Calculated properties

We ran r²SCAN + SOC on Ag2InAlO4 (space group P-3m1) (remark: The undoped crystal's own electrons and holes change the coefficient by 10 μV/K or more up to 10¹⁸ per cm³ at 900 K, and the second set's often at heavier doping and lower temperature too. Those values hang on the gap, and on giving electrons and holes the same relaxation time. r2SCAN usually makes a gap too narrow. HSE06 gives these bands a gap of 2.03 eV) and found that its intrinsic carrier concentration at 900 K is 2.2e+17 cm^-3.

We ran r²SCAN+U on K2Mn3(HPO3)4 (space group R-3m) (at T = 300 K) and found that its cutoff frequency for 50% of the phonon heat transport in 100 nm grains is 74 cm-1 and its cutoff frequency for 90% of the phonon heat transport in 100 nm grains is 169 cm-1.

When K2Pd3Se4 (space group Fddd) (at T = 300 K) is calculated with r²SCAN+rVV10, the median mean free path (MFP) of heat-conducting phonons is 11 nm, the median vg of heat-carrying phonons is 1.4 km/s and the median lifetime of the phonons responsible for heat conduction is 7.5 ps.

We ran DFT-r2SCAN on K2Na(NH2)3 (space group P42/m) and found that its u_rms of K along c at 298 K is 0.184 Å, its 298 K rms displacement ⟨u_⊥c²⟩^(1/2) of potassium atoms is 0.158 Å, its u_rms of Na along c at 298 K is 0.155 Å, its 298 K rms displacement ⟨u_⊥c²⟩^(1/2) of sodium atoms is 0.150 Å, its u_rms of N along c at 298 K is 0.175 Å and its 298 K rms displacement ⟨u_⊥c²⟩^(1/2) of nitrogen atoms is 0.162 Å.

When holes in CaAlSiN3 (space group P21) is calculated with HSE06 + SOC, the max. power factor/τ (T = 300 K) is 11 ×10¹⁰ W/(m K² s), the max. power factor/τ (T = 600 K) is 24 ×10¹⁰ W/(m K² s) and the max. power factor/τ (T = 900 K) is 35 ×10¹⁰ W/(m K² s).

We ran DFT-r2SCAN on Ca2ZnAsP (space group Cmc21) and found that its avg. on-site spring constant k of Ca is 82 N/m, its avg. on-site spring constant k of Zn is 82 N/m, its avg. on-site spring constant k of As is 106 N/m and its avg. on-site spring constant k of P is 117 N/m.

We ran r²SCAN + SOC on electrons in Cd(CH4N2S)2(SCN)2 (space group P-1) and found that its thermoelectric power at 900 K and a carrier density of 1e+18 cm⁻³ is -760 μV K⁻¹, its thermoelectric power at 900 K and a carrier density of 1e+19 cm⁻³ is -561 μV K⁻¹, its thermoelectric power at 900 K and a carrier density of 1e+20 cm⁻³ is -363 μV K⁻¹ and its thermoelectric power at 900 K and a carrier density of 1e+21 cm⁻³ is -161 μV K⁻¹.

We ran DFT-r2SCAN on PbCdOCl2 (space group P21/c) and found that its electron Fröhlich parameter αe is 3.55, its e⁻ polaron binding energy is 104 meV, its polaronic electron mass is 1.8 m_0, its dimensionless Fröhlich hole–phonon coupling constant is 7.43 and its average energy of the polar longitudinal-optic modes is 28 meV.